| compound | space group | theory | calculated least direct gap [eV] |
|---|---|---|---|
| Ge10 Sb1 Sc3 Te16 | P-1, triclinic | r²SCAN+rVV10 | 0.90 |